Relaxed structures from a DFT study of an O vacancy near the interface of HfO2/SiO2 on Si(001)

They can include metastable forms and reference structures, such as a clean host or a free molecule. Learned potentials proposed many of the starting structures, and made any amorphous part.

A periodic cell (H4Hf33O129Si122, charge +2), relaxed in r2SCAN:
288
Lattice="10.8885 0 0 0 10.8885 0 1.0762 -0.3654 37.9438" pbc="T T T"
O 2.859 2.752 0.169
Si 4.041 3.873 0.24
O 8.315 8.133 0.224
Si 9.453 9.291 0.207
Si 2.009 7.042 0.297
Si 1.591 1.753 0.379
Si 4.109 9.394 0.364
Si 7.535 1.83 0.516
Si 7.2 6.979 0.465
Si 9.208 3.611 0.563
Si 0.252 8.159 1.504
Si 2.836 0.062 1.584
Si 5.689 2.796 1.631
Si 8.486 0.044 1.694
Si 3.031 5.479 1.697
Si 5.633 8.214 1.724
Si 0.104 2.783 1.842
Si 8.324 5.397 1.782
Si 4.281 1.391 2.937
Si 1.571 4.172 3.038
Si 9.797 6.814 2.959
Si 1.534 9.543 2.959
Si 7.04 9.59 3.012
Si 6.935 4.118 3.133
Si 4.342 6.822 3.097
Si 9.786 1.311 3.171
Si 5.637 0.045 4.369
Si 2.939 2.749 4.362
Si 8.354 2.723 4.436
Si 0.219 5.504 4.425
Si 2.913 8.208 4.375
Si 8.412 8.181 4.353
Si 0.263 -0.042 4.474
Si 5.646 5.481 4.516
Si 4.292 9.56 5.74
Si 1.61 1.383 5.764
Si 6.987 1.375 5.767
Si 4.259 4.093 5.782
Si 9.741 4.108 5.758
Si 7.061 6.849 5.778
Si 1.573 6.856 5.762
Si 9.742 9.51 5.775
Si 8.368 0.007 7.112
Si 0.221 2.739 7.128
Si 5.642 2.742 7.138
Si 2.916 5.481 7.132
Si 5.667 8.203 7.131
Si 2.956 0.03 7.155
Si 8.395 5.463 7.158
Si 0.209 8.171 7.16
Si 4.318 1.39 8.515
Si 9.721 1.373 8.467
Si 1.568 4.124 8.484
Si 7.005 4.095 8.49
Si 4.302 6.821 8.481
Si 9.746 6.82 8.527
Si 1.576 9.54 8.488
Si 7.031 9.555 8.495
Si 11.061 -0.011 9.836
Si 2.958 2.793 9.847
Si 5.697 0.034 9.875
Si 8.352 2.716 9.862
Si 5.654 5.457 9.871
Si 11.102 5.454 9.889
Si 2.956 8.191 9.862
Si 8.37 8.184 9.887
Si 1.568 1.385 11.076
Si 9.689 4.096 11.197
Si 1.59 6.83 11.216
Si 6.994 6.824 11.23
Si 4.361 9.54 11.198
Si 7.029 1.366 11.29
Si 4.322 4.113 11.277
Si 9.709 9.545 11.268
Si 2.97 0.092 12.427
Si 11.067 2.663 12.455
Si 2.967 5.525 12.619
Si 8.344 5.464 12.605
Si 11.112 8.178 12.594
Si 8.331 -0.035 12.712
Si 5.681 2.737 12.678
Si 5.686 8.191 12.655
Si 1.532 4.056 13.721
Si 1.673 9.605 13.755
Si 4.285 1.319 13.948
Si 9.79 1.325 13.931
Si 9.741 6.82 13.947
Si 7.016 4.122 14.049
Si 4.25 6.931 14.056
Si 7.006 9.491 14.173
Si 2.624 2.534 15.096
Si 10.949 5.191 15.111
Si 0.56 0.181 15.197
Si 8.733 2.958 15.229
Si 5.844 5.771 15.349
Si 3.279 8.783 15.258
Si 5.104 10.418 15.274
Si 8.253 7.851 15.496
O 1.565 1.398 15.6
O 9.853 4.081 15.671
O 7.064 6.771 15.752
H 0.858 5.818 16.183
O 3.047 3.352 16.419
O 8.19 2.168 16.536
O 11.206 10.238 16.576
H 5.392 -0.034 16.668
O 5.092 5.437 16.74
O 2.487 8.652 16.703
O 8.92 8.104 16.964
Si 1.286 9.361 17.578
O 6.48 3.573 17.825
Si 7.85 2.727 18.035
Si 2.585 3.39 17.985
O 10.029 5.913 17.974
O 1.062 3.988 18.076
Si 5.317 4.655 18.144
Si 9.787 7.498 18.225
O 11.228 8.237 18.235
O 9.222 3.481 18.494
O 2.676 1.895 18.556
O 3.831 4.212 18.646
Si 10.497 4.505 18.67
O 1.971 10.272 18.708
O 7.401 1.537 18.996
O 5.97 5.568 19.298
Si 2.076 0.776 19.551
O 8.998 7.741 19.634
O 0.575 1.297 19.897
O 6.666 10.083 19.989
O 10.725 4.769 20.226
Si 7.527 0.557 20.274
O 9.132 0.292 20.404
Si 6.402 5.201 20.827
O 2.951 0.598 20.883
Si 10.387 1.052 21.059
O 7.844 4.535 21.075
Si 9.203 8.009 21.234
Hf 6 8.821 21.34
O 5.29 4.17 21.438
O 6.403 6.682 21.505
O 10.386 8.969 21.554
O 7.091 1.212 21.671
O 3.257 5.766 21.658
O 10.033 2.438 21.898
Hf 9.723 4.481 21.854
O 4.146 8.24 21.858
O 9.328 6.598 22.081
O 1.552 7.704 22.148
O 7.872 8.597 22.064
O 2.863 3.147 22.17
Si 3.893 4.377 22.196
O 11.027 0.29 22.338
Si 3.018 7.196 22.364
O 5.377 10.302 22.591
Hf 3.165 1.048 22.809
Hf 0.696 9.24 23.12
O 11.305 4.828 23.152
Hf 7.594 6.666 23.345
O 2.583 9.966 23.289
Hf 6.581 0.859 23.561
O 4.912 1.978 23.607
O 1.594 1.822 23.737
O 3.841 4.618 23.85
O 6.481 5.033 23.804
O 8.87 4.878 23.946
Hf 10.437 1.547 23.965
O 8.411 1.995 24.011
O 3.354 7.225 24.04
O 5.884 7.642 24.023
Hf 4.433 9.209 24.138
Hf 1.854 3.837 24.182
Hf 10.438 6.041 24.747
O 11.473 7.835 24.659
O 10.64 10.607 24.733
O 8.746 7.466 24.796
O 6.22 10.153 24.904
Hf 7.505 3.621 25.005
Hf 5.048 5.939 24.971
O 3.713 0.351 25.061
O 11.004 3.086 25.26
O 1.386 5.487 25.48
O 6.588 1.676 25.565
Hf 4.551 2.213 25.749
O 2.721 3.023 25.915
O 5.595 4.026 25.905
Hf 2.164 7.323 26.011
O 3.72 8.782 26.038
O 6.708 6.28 26.31
O 3.772 6.028 26.499
O 8.606 9.766 26.539
O 9.787 5.994 26.615
Hf 6.819 -0.247 26.769
Hf 8.305 7.585 26.795
Hf 10.524 10.426 26.785
O 1.454 0.783 26.862
O 7.996 3.759 26.9
O 1.279 9.118 26.875
Hf 3.019 10.483 26.907
O 9.922 1.456 27.021
Hf 0.932 2.721 27.153
O 4.692 0.877 27.363
O 6.491 8.814 27.57
Hf 6.517 4.92 27.878
O 1.969 6.909 28.079
O 9.972 7.928 28.052
O 7.259 1.132 28.203
O 10.382 3.9 28.193
Hf 8.866 2.488 28.369
O 4.92 3.647 28.405
O 2.219 3.793 28.351
Hf 3.385 5.458 28.472
O 8.012 6.183 28.545
Hf 9.939 5.825 28.765
O 5.225 6.382 28.838
O 2.749 9.741 28.878
O 10.62 10.329 28.866
Hf 0.829 8.5 28.972
Hf 5.601 1.892 29.209
O 0.9 1.871 29.381
O 7.314 3.492 29.411
Hf 5.746 8.315 29.382
O 5.396 10.472 29.669
O 3.72 1.529 29.907
O 11.09 6.891 30.114
Hf 2.316 2.974 30.228
O 9.264 1.861 30.267
O 3.028 5.088 30.386
O 7.35 8.206 30.384
Hf 3.604 10.38 30.509
Hf 10.874 0.473 30.579
O 9.56 4.698 30.719
O 4.361 8.454 30.89
O 11.748 9.317 30.897
O 5.891 2.464 31.238
Hf 8.017 3.285 31.39
O 1.927 0.864 31.614
O 1.078 3.898 31.685
Si 7.673 8.415 31.949
Si 10.613 4.843 32.002
O 3.514 3.3 32.089
O 7.059 4.936 32.071
Hf 11.112 7.778 32.087
O 9.126 7.828 32.225
O 9.884 0.081 32.29
O 2.318 7.142 32.256
O 7.448 9.969 32.32
Hf 2.662 5.136 32.438
Si 4.867 2.531 32.493
O 7.862 1.75 32.653
O 3.154 9.817 32.705
O 6.453 7.597 32.766
Si 8.412 0.262 32.913
O 4.273 1.059 32.891
Hf 3.98 7.954 32.919
Si 2.731 0.467 32.989
O 9.797 3.722 33.043
O 4.698 5.918 32.965
Si 6.361 5.941 33.082
O 5.446 3.283 33.829
O 11.198 8.607 33.91
O 1.927 0.786 34.321
O 2.245 5.219 34.381
O 8.26 0.072 34.543
O 7.156 5.832 34.512
Si 9.982 3.485 34.674
O 3.335 7.603 34.794
O 11.493 2.899 35.074
O 8.794 2.543 35.227
O 3.48 2.561 35.342
Si 5.111 2.793 35.35
O 9.63 4.933 35.317
O 9.207 7.481 35.272
Si 10.715 8.125 35.35
Si 1.94 1.984 35.415
Si 2.353 6.454 35.41
Si 7.824 1.272 35.52
O 6.203 1.581 35.547
Si 8.456 6.058 35.46
O 11.772 7.001 35.851
O 5.432 3.817 36.598
O 10.752 9.257 36.57
O 1.851 1.298 36.899
O 2.864 5.866 36.861
O 8.178 0.813 37.034
O 7.835 5.997 36.977
H 5.839 9.603 37.105
H 10.801 3.689 37.2
O 4.107 7.886 37.855

A periodic cell (H4Hf33O129Si122, charge +2), relaxed in r2SCAN:
288
Lattice="10.8885 0 0 0 10.8885 0 1.0762 -0.3654 37.9438" pbc="T T T"
O 2.855 2.697 0.05
O 8.303 8.089 0.125
Si 4.014 3.84 0.278
Si 1.953 7.015 0.317
Si 4.063 9.332 0.346
Si 9.415 9.276 0.259
Si 1.589 1.718 0.401
Si 7.512 1.809 0.529
Si 7.214 6.932 0.485
Si 9.176 3.585 0.569
Si 0.219 8.143 1.503
Si 2.816 0.014 1.565
Si 5.663 2.766 1.618
Si 8.444 0.02 1.695
Si 2.99 5.45 1.681
Si 5.609 8.166 1.682
Si 0.094 2.761 1.818
Si 8.313 5.369 1.798
Si 4.256 1.355 2.935
Si 1.542 4.147 3.05
Si 9.779 6.793 2.981
Si 1.514 9.517 2.966
Si 6.998 9.553 3.009
Si 6.912 4.086 3.136
Si 4.32 6.789 3.085
Si 9.768 1.29 3.16
Si 2.917 2.723 4.342
Si 8.384 8.162 4.34
Si 5.61 0.013 4.356
Si 8.337 2.696 4.419
Si 0.206 5.486 4.423
Si 2.9 8.178 4.355
Si 5.625 5.456 4.5
Si 0.242 10.83 4.46
Si 4.268 9.532 5.739
Si 6.968 1.349 5.756
Si 1.594 1.363 5.761
Si 4.238 4.068 5.774
Si 9.72 4.085 5.754
Si 1.562 6.838 5.763
Si 7.04 6.828 5.775
Si 9.719 9.493 5.767
Si 2.939 0.012 7.137
Si 8.352 -0.01 7.094
Si 0.206 2.723 7.109
Si 5.627 2.722 7.114
Si 8.38 5.446 7.14
Si 2.903 5.462 7.114
Si 5.651 8.185 7.115
Si 11.083 8.156 7.138
Si 4.305 1.373 8.504
Si 9.708 1.357 8.456
Si 1.554 4.109 8.474
Si 6.99 4.077 8.477
Si 4.287 6.802 8.473
Si 9.734 6.804 8.517
Si 1.559 9.524 8.48
Si 7.018 9.54 8.486
Si 11.05 -0.023 9.814
Si 8.342 2.706 9.834
Si 2.95 2.78 9.822
Si 5.644 5.443 9.845
Si 2.944 8.177 9.838
Si 5.688 0.022 9.853
Si 11.092 5.442 9.868
Si 8.362 8.175 9.864
Si 1.557 1.377 11.062
Si 9.68 4.083 11.182
Si 1.58 6.821 11.205
Si 6.985 6.813 11.211
Si 4.347 9.533 11.184
Si 7.024 1.358 11.273
Si 4.314 4.103 11.26
Si 9.702 9.537 11.256
Si 2.963 0.084 12.394
Si 11.059 2.657 12.423
Si 5.678 2.73 12.647
Si 2.963 5.516 12.594
Si 8.339 5.462 12.567
Si 5.678 8.183 12.62
Si 11.109 8.178 12.572
Si 8.33 -0.035 12.689
Si 1.529 4.042 13.703
Si 1.667 9.61 13.749
Si 4.281 1.312 13.92
Si 9.787 1.329 13.927
Si 9.734 6.818 13.928
Si 7.016 4.12 14.025
Si 4.253 6.919 14.04
Si 7.002 9.486 14.147
Si 2.631 2.522 15.055
Si 10.941 5.185 15.066
Si 0.566 0.197 15.168
Si 8.737 2.977 15.189
Si 3.283 8.774 15.217
Si 5.095 10.403 15.235
Si 5.859 5.775 15.299
Si 8.243 7.854 15.455
O 1.576 1.403 15.627
O 9.851 4.091 15.701
O 7.066 6.77 15.777
H 0.844 5.813 16.15
O 3.078 3.345 16.395
O 8.191 2.207 16.536
H 5.366 -0.051 16.638
O 11.21 10.268 16.582
O 5.123 5.421 16.72
O 2.5 8.657 16.698
O 8.91 8.112 16.958
Si 1.297 9.372 17.533
Si 2.617 3.401 17.936
O 6.498 3.584 17.937
Si 7.88 2.747 18.019
O 10.042 5.935 18.003
O 1.09 3.988 18.084
Si 5.323 4.676 18.118
Si 9.798 7.528 18.184
O 11.232 8.271 18.249
O 9.244 3.491 18.541
O 2.714 1.918 18.564
O 3.841 4.23 18.645
Si 10.525 4.514 18.625
O 1.98 10.266 18.714
O 7.473 1.548 19.01
O 5.944 5.611 19.305
Si 2.092 0.782 19.498
O 9.027 7.756 19.646
O 0.595 1.317 19.883
O 6.688 10.11 20.012
O 10.759 4.775 20.212
Si 7.56 0.583 20.274
O 9.152 0.276 20.471
Si 6.392 5.217 20.802
O 2.946 0.62 20.875
Si 10.424 1.062 21.039
O 7.845 4.588 21.122
Si 9.217 8.014 21.228
Hf 6.019 8.821 21.303
O 5.302 4.177 21.452
O 6.37 6.683 21.533
O 10.36 8.994 21.637
O 7.11 1.228 21.688
O 3.267 5.797 21.682
Hf 9.751 4.506 21.792
O 10.055 2.445 21.901
O 4.171 8.275 21.961
O 9.36 6.61 22.111
O 7.862 8.573 22.064
O 2.862 3.178 22.185
Si 3.904 4.398 22.188
O 1.568 7.743 22.171
O 11.101 0.324 22.33
Si 3.027 7.219 22.392
O 5.433 10.293 22.61
Hf 3.162 1.07 22.762
Hf 0.715 9.278 23.129
O 11.301 4.831 23.175
Hf 7.595 6.649 23.318
O 2.613 10.007 23.327
Hf 6.605 0.865 23.557
O 4.926 1.97 23.628
O 1.619 1.851 23.759
O 6.484 5.02 23.834
Hf 10.46 1.597 23.909
O 3.856 4.626 23.857
O 8.424 2.032 24.029
O 8.873 4.895 23.996
O 3.343 7.226 24.08
O 5.892 7.623 24.075
Hf 4.468 9.213 24.135
Hf 1.872 3.858 24.178
O 10.632 -0.214 24.746
Hf 10.436 6.066 24.745
O 11.476 7.866 24.679
O 8.729 7.473 24.803
O 6.245 10.16 24.943
Hf 7.537 3.642 25.008
Hf 5.045 5.942 24.977
O 3.743 0.364 25.133
O 11.012 3.088 25.283
O 1.384 5.505 25.496
O 6.619 1.687 25.604
Hf 4.578 2.208 25.748
O 2.748 3.037 25.925
O 5.629 4.04 25.948
Hf 2.159 7.344 26
O 3.715 8.788 26.059
O 6.703 6.294 26.338
O 3.771 6.038 26.529
O 9.797 6.043 26.64
O 8.647 9.785 26.562
Hf 6.859 -0.222 26.793
Hf 8.308 7.599 26.785
Hf 10.551 10.485 26.774
O 1.48 0.806 26.865
O 1.267 9.14 26.9
Hf 3.046 10.49 26.922
O 8.026 3.756 26.958
O 9.956 1.514 27.135
Hf 0.972 2.748 27.138
O 4.77 0.861 27.401
O 6.528 8.834 27.614
Hf 6.478 4.944 27.861
O 1.937 6.932 28.114
O 9.96 7.949 28.114
O 7.375 1.12 28.298
O 2.255 3.842 28.331
O 10.434 3.979 28.258
Hf 8.904 2.624 28.377
O 4.937 3.603 28.416
Hf 3.358 5.524 28.489
O 7.996 6.163 28.552
Hf 9.924 5.91 28.819
O 5.22 6.375 28.843
O 2.746 9.757 28.909
O 10.642 10.372 28.895
Hf 0.829 8.53 28.979
Hf 5.621 1.857 29.188
O 0.984 1.884 29.351
Hf 5.751 8.302 29.409
O 7.286 3.413 29.474
O 5.433 10.432 29.727
O 3.747 1.469 29.891
Hf 2.44 2.968 30.159
O 11.058 6.982 30.219
O 3.119 5.039 30.422
O 7.304 8.076 30.457
Hf 3.633 10.347 30.545
Hf 11.005 0.471 30.594
O 9.692 2.361 30.58
O 9.395 4.807 30.725
O 4.299 8.399 30.887
O 0.918 9.411 30.918
O 5.695 2.606 31.236
Si 10.338 3.688 31.4
Hf 7.661 3.391 31.466
O 1.026 3.924 31.478
O 1.931 0.875 31.625
Si 7.617 8.343 32.017
O 9.769 0.044 32.106
O 6.893 5.056 32.094
Hf 11.074 8.011 32.113
O 3.348 3.202 32.183
O 2.132 7.084 32.275
O 9.091 7.78 32.276
O 7.38 9.903 32.318
O 7.691 1.657 32.406
Hf 2.666 5.097 32.47
Si 4.757 2.512 32.56
O 3.078 9.793 32.699
Si 8.321 0.24 32.828
O 4.27 0.984 32.861
O 9.769 3.472 32.923
O 6.34 7.616 32.851
Si 2.708 0.453 33.017
O 4.573 5.905 33.019
Hf 3.838 7.94 32.957
Si 6.236 5.988 33.203
O 5.397 3.281 33.834
O 11.101 8.733 33.936
O 1.885 0.76 34.319
O 2.09 5.223 34.332
O 8.259 0.154 34.448
Si 9.954 3.449 34.607
O 7.067 5.824 34.567
O 3.197 7.572 34.764
O 11.454 2.862 34.99
O 9.609 4.971 35.024
O 8.695 2.598 35.132
O 9.116 7.508 35.204
O 3.436 2.551 35.258
Si 1.903 1.961 35.439
Si 5.071 2.781 35.399
Si 2.213 6.426 35.435
Si 10.604 8.188 35.386
Si 7.795 1.288 35.515
O 6.167 1.559 35.487
Si 8.443 6.05 35.453
O 11.629 6.992 35.752
O 5.406 3.814 36.595
O 10.699 9.284 36.587
O 2.737 5.847 36.843
O 1.823 1.279 36.887
O 8.204 0.827 36.981
O 7.934 5.878 36.967
H 5.78 9.542 37.072
H 10.676 3.655 37.157
O 4.066 7.825 37.776

A periodic cell (H4Hf33O129Si122, charge +1, net moment 1 μB), relaxed in r2SCAN:
288
Lattice="10.8885 0 0 0 10.8885 0 1.0762 -0.3654 37.9438" pbc="T T T"
O 2.85 2.718 0.077
O 8.305 8.111 0.155
Si 9.427 9.29 0.244
Si 4.009 3.862 0.279
Si 1.969 7.026 0.32
Si 1.577 1.738 0.383
Si 4.075 9.355 0.358
Si 7.507 1.824 0.506
Si 7.226 6.939 0.481
Si 9.178 3.599 0.559
Si 0.226 8.153 1.497
Si 2.812 0.036 1.561
Si 5.665 2.781 1.612
Si 8.446 0.036 1.677
Si 2.994 5.463 1.694
Si 5.618 8.173 1.683
Si 0.089 2.771 1.815
Si 8.319 5.378 1.802
Si 4.258 1.37 2.931
Si 1.541 4.156 3.05
Si 9.787 6.804 2.98
Si 1.516 9.528 2.961
Si 7.006 9.566 3.001
Si 6.914 4.095 3.135
Si 4.326 6.803 3.09
Si 9.763 1.301 3.155
Si 5.612 0.022 4.349
Si 2.918 2.732 4.342
Si 8.388 8.173 4.336
Si 8.337 2.704 4.419
Si 0.207 5.494 4.425
Si 2.901 8.19 4.355
Si 5.628 5.465 4.502
Si 0.24 10.839 4.454
Si 4.271 9.543 5.738
Si 1.593 1.37 5.758
Si 6.968 1.356 5.755
Si 4.239 4.077 5.774
Si 9.72 4.093 5.754
Si 1.564 6.847 5.763
Si 7.044 6.837 5.774
Si 9.722 9.501 5.766
Si 2.938 0.019 7.136
Si 8.351 -0.004 7.093
Si 0.205 2.729 7.109
Si 5.627 2.728 7.114
Si 2.904 5.47 7.115
Si 8.38 5.453 7.141
Si 5.652 8.192 7.114
Si 11.083 8.162 7.139
Si 4.304 1.379 8.504
Si 9.708 1.362 8.457
Si 1.554 4.115 8.475
Si 6.989 4.082 8.478
Si 4.288 6.808 8.474
Si 9.735 6.81 8.518
Si 1.56 9.53 8.481
Si 7.018 9.545 8.487
Si 11.048 -0.019 9.815
Si 8.341 2.709 9.836
Si 2.948 2.785 9.824
Si 5.642 5.447 9.848
Si 2.943 8.181 9.84
Si 5.686 0.026 9.854
Si 11.09 5.445 9.87
Si 8.361 8.178 9.866
Si 1.555 1.38 11.064
Si 9.678 4.085 11.186
Si 1.579 6.822 11.207
Si 6.984 6.814 11.215
Si 4.346 9.536 11.187
Si 7.022 1.36 11.275
Si 4.311 4.106 11.262
Si 9.7 9.539 11.258
Si 2.96 0.086 12.396
Si 11.057 2.658 12.428
Si 2.96 5.517 12.598
Si 8.336 5.461 12.573
Si 5.676 8.184 12.624
Si 11.106 8.177 12.574
Si 8.327 -0.035 12.691
Si 5.675 2.731 12.651
Si 1.527 4.042 13.709
Si 1.665 9.609 13.75
Si 4.277 1.312 13.924
Si 9.784 1.327 13.93
Si 9.732 6.816 13.931
Si 7.012 4.118 14.033
Si 4.252 6.92 14.044
Si 7.001 9.485 14.152
Si 2.627 2.52 15.064
Si 10.936 5.183 15.073
Si 0.561 0.191 15.171
Si 8.731 2.968 15.199
Si 3.28 8.775 15.221
Si 5.093 10.403 15.237
Si 5.853 5.772 15.308
Si 8.242 7.85 15.461
O 1.57 1.398 15.623
O 9.845 4.087 15.697
O 7.062 6.768 15.775
H 0.839 5.811 16.156
O 3.069 3.335 16.406
O 8.191 2.191 16.541
H 5.364 -0.049 16.639
O 11.207 10.261 16.582
O 5.114 5.421 16.724
O 2.497 8.658 16.698
O 8.913 8.104 16.958
Si 1.294 9.371 17.541
O 6.488 3.571 17.907
Si 7.87 2.736 18.026
Si 2.607 3.392 17.951
O 10.041 5.927 18.003
O 1.081 3.982 18.086
Si 5.32 4.666 18.123
Si 9.796 7.519 18.193
O 11.231 8.262 18.244
O 9.235 3.487 18.532
O 2.703 1.911 18.578
O 3.836 4.224 18.645
Si 10.516 4.507 18.641
O 1.978 10.265 18.714
O 7.453 1.546 19.02
O 5.952 5.593 19.302
Si 2.088 0.773 19.522
O 9.023 7.754 19.643
O 0.588 1.3 19.898
O 6.674 10.103 20.018
O 10.749 4.762 20.221
Si 7.548 0.573 20.286
O 9.144 0.27 20.458
Si 6.394 5.209 20.808
O 2.946 0.604 20.888
Si 10.411 1.049 21.053
O 7.843 4.566 21.109
Si 9.216 8.007 21.231
Hf 6.012 8.822 21.33
O 5.296 4.174 21.448
O 6.382 6.681 21.522
O 10.372 8.977 21.621
O 7.109 1.214 21.701
O 3.261 5.785 21.677
Hf 9.741 4.488 21.813
O 10.044 2.432 21.907
O 4.16 8.264 21.92
O 9.351 6.598 22.099
O 7.869 8.576 22.067
O 2.868 3.159 22.184
Si 3.898 4.388 22.192
O 1.563 7.727 22.173
O 11.073 0.304 22.342
Si 3.026 7.211 22.385
O 5.407 10.3 22.619
Hf 3.175 1.056 22.786
Hf 0.71 9.262 23.139
O 11.3 4.812 23.173
Hf 7.598 6.65 23.327
O 2.606 9.99 23.329
Hf 6.599 0.858 23.581
O 4.927 1.971 23.642
O 1.615 1.829 23.752
O 6.486 5.019 23.817
Hf 10.456 1.572 23.935
O 3.848 4.622 23.854
O 8.422 2.02 24.035
O 8.874 4.885 23.982
O 3.353 7.226 24.068
O 5.892 7.63 24.051
Hf 1.869 3.838 24.188
Hf 4.459 9.214 24.154
Hf 10.44 6.054 24.744
O 11.478 7.852 24.681
O 10.633 -0.238 24.757
O 8.738 7.471 24.795
O 6.246 10.152 24.946
Hf 7.535 3.635 25.013
Hf 5.045 5.938 24.966
O 3.749 0.347 25.13
O 11.013 3.065 25.288
O 1.388 5.492 25.487
O 6.618 1.677 25.613
Hf 4.576 2.2 25.779
O 2.744 3.017 25.92
O 5.628 4.031 25.922
Hf 2.167 7.326 26.011
O 3.724 8.773 26.064
O 6.707 6.275 26.308
O 3.778 6.021 26.515
O 9.791 6.012 26.622
O 8.637 9.783 26.556
Hf 6.85 -0.236 26.81
Hf 8.304 7.596 26.785
Hf 10.547 10.451 26.801
O 1.478 0.777 26.857
O 1.279 9.121 26.901
Hf 3.039 10.465 26.94
O 8.026 3.741 26.955
O 9.953 1.486 27.147
Hf 0.965 2.714 27.16
O 4.761 0.847 27.405
O 6.535 8.805 27.595
Hf 6.473 4.927 27.844
O 1.955 6.913 28.096
O 9.961 7.939 28.079
O 10.434 3.95 28.242
O 7.369 1.109 28.3
O 2.256 3.8 28.328
Hf 8.9 2.593 28.398
O 4.921 3.573 28.365
Hf 3.356 5.487 28.491
O 7.982 6.171 28.521
Hf 9.916 5.883 28.79
O 5.223 6.343 28.836
O 2.758 9.729 28.913
O 10.641 10.337 28.901
Hf 0.833 8.499 28.997
Hf 5.611 1.851 29.199
O 0.993 1.829 29.356
O 7.25 3.412 29.448
Hf 5.779 8.27 29.412
O 5.458 10.43 29.696
O 3.76 1.451 29.914
Hf 2.432 2.943 30.176
O 11.071 6.918 30.154
O 3.048 5.049 30.403
O 9.638 2.337 30.524
O 7.338 8.054 30.451
Hf 11.039 0.401 30.627
Hf 3.666 10.315 30.55
O 9.348 4.783 30.667
O 4.379 8.403 30.883
O 0.903 9.337 30.928
O 5.62 2.736 31.233
Hf 7.602 3.421 31.45
Si 10.275 3.656 31.351
O 0.962 3.808 31.414
O 1.964 0.834 31.627
Si 7.655 8.342 32.009
O 9.789 0.144 32.148
O 6.937 5.104 32.113
Hf 11.097 7.818 32.145
O 3.25 3.299 32.212
O 2.291 7.212 32.218
O 9.104 7.749 32.287
O 7.433 9.915 32.259
O 7.623 1.668 32.361
Hf 2.35 5.197 32.404
Si 4.678 2.66 32.567
O 3.231 9.838 32.703
Si 8.308 0.28 32.801
O 4.279 1.115 32.898
O 9.721 3.461 32.887
O 6.398 7.653 32.88
Si 2.771 0.469 33.021
Hf 3.947 7.928 32.999
O 4.618 5.96 33.066
Si 6.249 6.016 33.225
O 5.377 3.379 33.845
O 11.148 8.664 33.932
O 1.922 0.761 34.318
O 2.144 5.265 34.348
O 8.201 0.185 34.424
Si 9.948 3.454 34.562
O 7.09 5.84 34.59
O 3.222 7.63 34.806
O 11.447 2.863 34.953
O 9.63 4.968 35.017
O 8.694 2.614 35.121
O 9.153 7.505 35.239
O 3.426 2.594 35.283
Si 1.904 1.978 35.413
Si 5.056 2.847 35.386
Si 8.47 6.05 35.449
Si 2.263 6.458 35.445
Si 10.652 8.167 35.386
Si 7.768 1.323 35.493
O 6.149 1.623 35.487
O 11.677 6.998 35.836
O 5.392 3.853 36.612
O 10.713 9.288 36.581
O 1.812 1.313 36.878
O 2.791 5.856 36.855
O 8.181 0.853 36.965
O 7.973 5.867 36.975
H 5.795 9.565 37.087
H 10.695 3.674 37.157
O 4.077 7.848 37.807
